Q: What does AM05 give for Ba4HfZrO8 (space group Cmmm, no. 65) (remark: doubtful: it includes the strain energy of another functional's geometry)?
A: The mixing energy relative to Ba2ZrO4 and Ba2HfO4 in the I4/mmm structure is -0.112 meV per atom.